{"formula": "adsorbed Al(Me-amd)(CH3) on RuAl(110) with Al/Ru termination", "case": "Me-amd: N,N'-dimethylacetamidinate", "xc": "rev-vdW-DF2", "smallest bond length between Al of the adsorbate and Ru of the surface [angstrom]": 2.51, "nearest-neighbor distance from adsorbate Al to surface Al [angstrom]": 3.01, "smallest bond length between N of the adsorbate and Ru of the surface [angstrom]": 2.30, "longest Al–C bond in the adsorbed species [angstrom]": 2.43, "longest Al–N bond in the adsorbed species [angstrom]": 2.03, "longest C–N bond in the adsorbed species [angstrom]": 1.47}
{"formula": "Al(CH3)3 on Ru(10-15) in the presence of preadsorbed acac (1.8 ligands/nm²)", "case": "1.69 nm² cell, acac: acetylacetonate", "xc": "rev-vdW-DF2", "smallest bond length between Al of the adsorbate and Ru of the surface [angstrom]": 2.59, "smallest bond length between C of the adsorbate and Ru of the surface [angstrom]": 2.17, "longest Al–C bond in the adsorbed species [angstrom]": 2.37}